First-principles data

* W$_{2}$Ru$_{3}$Ni (Cm): DFT (r2SCAN) mean density of states in a window of roughly ±0.2 eV centred on E$_{F}$ 1.007 states/eV per atom
* TaNbW$_{2}$C$_{3}$ (R3m): DFT (PBEsol) mean density of states in a window of roughly ±0.2 eV centred on E$_{F}$ 0.428 states/eV per atom
* HfRu$_{3}$C (Pm$\bar{3}$m), under biaxial strain of +0.8% in the (110) plane: DFT (r2SCAN) mean density of states in a window of roughly ±0.2 eV centred on E$_{F}$ 0.275 states/eV per atom, ΔE vs. the undeformed cell 2.929 meV per atom, direction-averaged in-plane stress σ$_{ip}$ (positive for tension) 4.412 GPa
* Ni$_{2}$Ag$_{2}$Cu$_{3}$Al$_{3}$ (Cm), at a pressure of 6 GPa: DFT (PBEsol) mean density of states in a window of roughly ±0.2 eV centred on E$_{F}$ 0.376 states/eV per atom
* Ag$_{2}$SnSbSe$_{4}$ (P2/m): DFT (PBEsol) mean density of states in a window of roughly ±0.2 eV centred on E$_{F}$ 0.217 states/eV per atom
* Co$_{3}$CuNi$_{4}$ (P4/mmm): DFT (r2SCAN) mean density of states in a window of roughly ±0.2 eV centred on E$_{F}$ 0.747 states/eV per atom, spin polarisation of the electronic states near the Fermi level -60.02 %, highest spin moment of any atom 1.934 μB
* Ba$_{2}$C$_{2}$Cl (C2/c): DFT (PBEsol) mean density of states in a window of roughly ±0.2 eV centred on E$_{F}$ 0.359 states/eV per atom
* Zr2Cu3AgSi4 (C222): revTPSS mean density of states in a window of roughly ±0.2 eV centred on E$_{F}$ 0.233 states/eV per atom
* IrPd3 (Pm-3m): hybrid DFT (HSE06) (remark: doubtful) mean density of states in a window of roughly ±0.2 eV centred on E$_{F}$ 0.710 states/eV per atom, mean magnitude of the group velocity on the Fermi surface 5.588 10⁵ m/s
* HfNbPtS$_{6}$ (P3m1), under biaxial strain of -1.5% in the (0001) plane: HSE06+D3(BJ) mean density of states in a window of roughly ±0.2 eV centred on E$_{F}$ 0.179 states/eV per atom
* Mn5V3 (Cmmm): AM05 (remark: doubtful) mean density of states in a window of roughly ±0.2 eV centred on E$_{F}$ 1.079 states/eV per atom, spin polarisation of the electronic states near the Fermi level -24.60 %, highest spin moment of any atom 2.971 μB
* ScNi$_{2}$Cd (Fm$\bar{3}$m), lattice parameters set to ScPd$_{2}$Cd values: DFT (r2SCAN) mean density of states in a window of roughly ±0.2 eV centred on E$_{F}$ 0.753 states/eV per atom, mean magnitude of the group velocity on the Fermi surface 4.081 10⁵ m/s, spin polarisation of the electronic states near the Fermi level -24.56 %, elastic stiffness c11 52.26 GPa, elastic stiffness c12 56.47 GPa, elastic stiffness c44 43.89 GPa